Computed values

formula  symmetry  system  theory  remark  result
2H-tungsten disulfide  P6_3/mmc  niobium incorporated on the tungsten sublattice complexed with nitrogen incorporated on the sulfur sublattice (Nb_W–N_S), 2H polytype, at the measured lattice, charge 0, atom: W with 1 N at 2.00 Å and 5 S at 2.40 to 2.43 Å, 2.0 Å from the defect  HSE06 ΔSCF on r2SCAN geometries  such values missed their lab check, which had only other elements  W 4f core-level binding energy shift from the defect-free crystal -0.11 eV
amorphous HfO2 on monolayer WS2  -  W atom (bonded to 5 S at 2.37 to 2.40 Å; 2.4 Å from the defect's centre; 3.0 Å into the monolayer WS2 from the other interface) at an S vacancy (charge 0; 1.5 Å into the monolayer WS2 from the interface) in a stack  PBEsol ΔSCF on HSE06+D3(BJ) geometries  atoms' shifts narrowly missed their lab check; one small model of the interface  chemical shift of the W 4f line relative to its mean in defect-free monolayer WS2 -0.08 eV; initial-state part of the W 4f shift (relative to the mean line inside the monolayer WS2 without the defect) 0.00 eV; final-state (screening) part of the W 4f shift (relative to the mean line inside the monolayer WS2 without the defect) -0.08 eV
W(110)/monoclinic HfO2(010)/W(110) with an excess of 5.6 O atoms nm⁻²  -  W atom (bonded to 1 H at 1.84 Å and 10 W at 2.65 to 3.18 Å; bonded to the added H; 2.1 Å into the electrode from the electrode's outer plane) at interstitial H (3.3 Å into the electrode from the electrode's outer plane) in a stack  PBEsol ΔSCF on r2SCAN geometries  atoms' shifts narrowly missed their lab check; one small model of the interface  W 4f binding energy shift with respect to the same atom without the defect 0.09 eV; W 4f core-level shift in the initial-state approximation, with respect to the same atom in the absence of the defect 0.12 eV; final-state contribution to the W 4f core-level shift relative to the same atom without the defect -0.03 eV